Calculated properties

r2SCAN gives Ti2GeO2 in P1 (remark: the magnetic order is undecided) a net spin moment of 0.0 μB per atom.
r²SCAN+rVV10 gives ScBi3As4 in Pc a net spin moment of 0.0 μB per atom.
PBEsol gives Al3Fe3Ba3Li5NaAs8P in Pmmn a net spin moment of 0.0 μB per atom.
r2SCAN predicts that CaAg2HfO4 in P2/c has a net spin moment of 0.0 μB per atom.
r²SCAN+rVV10 gives Bi4Al3Ta3 in I-43d a net spin moment of 0.2 μB per atom.
r2SCAN predicts that CoY2LiC2 in P42/mnm has a net spin moment of 0.3 μB per atom.
r2SCAN predicts that AlOs3Tc4 in P2/m has a net spin moment of 0.0 μB per atom.
r2SCAN gives Sn4CrTi2 in Cmce a net spin moment of 0.0 μB per atom.
r²SCAN+rVV10 gives Sc2Mg2Te5 in Cm a net spin moment of 0.0 μB per atom.
r²SCAN+U predicts that W2LaCaO7 in C2/c has a net spin moment of 0.3 μB per atom.
r2SCAN predicts that Al12La5 in Pmmm has a net spin moment of 0.0 μB per atom.
r²SCAN+U gives Rh2Ga2FeCu3O9 in P-6m2 (remark: the magnetic order is undecided) a net spin moment of 0.0 μB per atom.
r2SCAN predicts that Ru2Co15Lu2 in Cm has a net spin moment of 1.5 μB per atom.
r²SCAN+rVV10 gives MgGe2Bi2 in Pm a net spin moment of 0.0 μB per atom.
r2SCAN gives TeO3 in P-1 a net spin moment of 0.0 μB per atom.
HSE06+D3 predicts that Ti2OSe2 in P63/m (remark: the magnetic order is undecided) has a net spin moment of 0.0 μB per atom.
r2SCAN gives Pd3Si in I4/mcm a net spin moment of 0.0 μB per atom.
r2SCAN gives HfTh3O8 in Pm-3m a net spin moment of 0.0 μB per atom.
r²SCAN+rVV10 gives MnRbAs in P4/nmm a net spin moment of 0.0 μB per atom.
HSE06 gives YbBeF4 in Pnna a net spin moment of 0.0 μB per atom.
r2SCAN predicts that Ga8Si in P42/n has a net spin moment of 0.0 μB per atom.
r2SCAN predicts that CoSmSi2 in Cmcm (remark: 4f moments left out) has a net spin moment of 0.0 μB per atom.
r2SCAN predicts that Os3MnLi in P2/c has a net spin moment of 0.0 μB per atom.
r2SCAN gives AgCsF4 in I4/mcm a net spin moment of 0.0 μB per atom.
r2SCAN predicts that Tc2O3 in R-3c (remark: the magnetic order is undecided) has a net spin moment of 0.0 μB per atom.
r2SCAN gives GeNb2O5 in P1 a net spin moment of 0.0 μB per atom.
r2SCAN predicts that IrFeV2 in P-3c1 has a net spin moment of 0.0 μB per atom.
r2SCAN predicts that Fe2Zn3GeS8 in Aem2 has a net spin moment of 0.0 μB per atom.
r²SCAN+rVV10 gives Ga3SbAs2 in Cmc21 a net spin moment of 0.0 μB per atom.
r²SCAN+rVV10 gives WNbS5 in Pm a net spin moment of 0.0 μB per atom.
r2SCAN predicts that ZnI2 in P-4m2 has a net spin moment of 0.0 μB per atom.
r2SCAN gives BaIn2Ge6As2 in P-3m1 a net spin moment of 0.0 μB per atom.